[LAK ΔSCF on r2SCAN geometries] non-crystalline Ga2O3, Ga atom (with a share of the trapped electrons; neighbours O at 1.88, 1.92 and 1.93 Å; nearest metal Ga at 2.78 Å; 1.42 Å from the defect) at an O vacancy (charge 0; the missing O was bonded to 3 Ga; nearest metals Ga at 1.4 Å, Ga at 1.7 Å, Ga at 2.5 Å, Ga at 3.3 Å and Ga at 3.4 Å) (remark: not checked against measurements; a learned potential made the glass): Ga 2p BE shift vs. mean Ga BE of the defect-free film = -0.34 eV
[r2SCAN ΔSCF] amorphous ternary oxide containing indium and gallium in a mole ratio of 1 to 1, Ga atom (neighbours O at 1.85, 1.86, 1.94 and 2.05 Å; H at 1.80 Å; nearest metal Ga at 2.91 Å; 1.6 Å from the defect) at an O vacancy holding one H (charge +1; as H on metal; the missing O was bonded to 1 In and 2 Ga; nearest metals Ga at 1.6 Å, In at 2.1 Å, Ga at 2.1 Å, In at 3.5 Å and Ga at 3.7 Å) (remark: not checked against measurements; a learned potential made the glass; without the cell's charged background, about 0.2 eV higher per unit of positive charge): Ga 2p BE shift vs. mean Ga BE of the defect-free film = 0.42 eV
[r2SCAN ΔSCF] non-crystalline InGaZnO4, Ga atom (with a share of the trapped electrons; neighbours O at 1.89 and 1.95 Å; H at 1.62 Å; nearest metal In at 2.61 Å; 1.59 Å from the defect) at an O vacancy with one H 2.6 Å away (charge -1; as H on metal; the missing O was bonded to 1 In, 1 Ga and 1 Zn; the metals nearest to the vacant site are In at 1.5 Å, Ga at 1.6 Å, Ga at 2.6 Å, Ga at 3.5 Å and Ga at 3.6 Å) (remark: not checked against measurements; a learned potential made the glass; the structure isn't a minimum in HSE06; metals trap two of the electrons, and in HSE06 such forms are almost never as stable as charge +1; without the cell's charged background, about 0.2 eV higher per unit of positive charge): Ga 2p BE shift vs. mean Ga BE of the defect-free film = -0.56 eV
[HSE06 ΔSCF] SiO2 on the polar planes of GaN, Ga atom (bonded to 1 O at 1.89 Å and 3 N at 1.91 to 2.00 Å; bonded to the added O; 1.3 Å into the GaN from the interface at the N face (000-1) of GaN) at an N dangling bond (backed by three Ga) with O in place of the N (charge 0; 1.0 Å into the GaN from the interface at the N face (000-1) of GaN) in a stack (remark: atoms' shifts narrowly missed their lab check; one small model of the interface): Ga 2p core-level shift relative to the mean binding energy inside defect-free GaN = 0.67 eV
[LAK ΔSCF on r2SCAN geometries] amorphous indium gallium zinc oxide with an atomic ratio of In:Ga:Zn = 1:3:2, Ga atom (neighbours O at 1.91, 1.91, 1.99, 2.06 and 2.12 Å; H at 1.88 Å; nearest metal Zn at 2.86 Å; 1.88 Å from the defect) at interstitial H (charge -1; as H on metal; nearest metals In at 1.9 Å, Ga at 1.9 Å, Zn at 2.0 Å, Ga at 3.1 Å and Ga at 3.3 Å) (remark: not checked against measurements; a learned potential made the glass; usually not the lowest form at this charge; without the cell's charged background, about 0.2 eV higher per unit of positive charge): Ga 2p BE shift vs. mean Ga BE of the defect-free film = -0.23 eV
[r2SCAN ΔSCF] amorphous indium gallium zinc oxide with an atomic ratio of In:Ga:Zn = 2:3:1, Ga atom (with a share of the trapped electrons; neighbours O at 1.85, 1.95 and 2.01 Å; nearest metal In at 2.55 Å; 2.34 Å from the defect) at an O vacancy holding one H (charge -1; as H on metal; the missing O was bonded to 2 In, 1 Ga and 1 Zn; nearest metals In at 1.7 Å, Zn at 2.2 Å, Ga at 2.3 Å, In at 3.1 Å and Ga at 3.4 Å) (remark: not checked against measurements; a learned potential made the glass; it may ionize in a larger cell; metals trap two of the electrons, and in HSE06 such forms are almost never as stable as charge +1; without the cell's charged background, about 0.2 eV higher per unit of positive charge): Ga 2p BE shift vs. mean Ga BE of the defect-free film = -0.87 eV
[LAK ΔSCF on r2SCAN geometries] amorphous Ga-Zn oxide (Ga:Zn = 2:1), Ga atom (neighbours O at 1.85, 1.86 and 1.91 Å; H at 1.54 Å; nearest metal Zn at 3.04 Å; 1.54 Å from the defect) at interstitial H (charge -1; as H on metal; nearest metals Ga at 1.5 Å, Zn at 2.2 Å, Ga at 2.7 Å, Ga at 3.2 Å and Zn at 3.7 Å) (remark: not checked against measurements; a learned potential made the glass; usually not the lowest form at this charge; without the cell's charged background, about 0.2 eV higher per unit of positive charge): Ga 2p BE shift vs. mean Ga BE of the defect-free film = 0.27 eV
[HSE06 ΔSCF] a-Al2O3 on a-In3GaZn2O8, Ga atom (bonded to 3 O at 1.83 to 1.90 Å and 1 N at 1.91 Å; bonded to the added N; 0.4 Å into the amorphous In3GaZn2O8 from the interface) at an O vacancy with added NH (charge 0; 1.1 Å into the amorphous In3GaZn2O8 from the interface) in a stack (remark: atoms' shifts narrowly missed their lab check; one small model of the interface): EB(Ga 2p, with defect) − EB(Ga 2p, same atom without defect) = -0.27 eV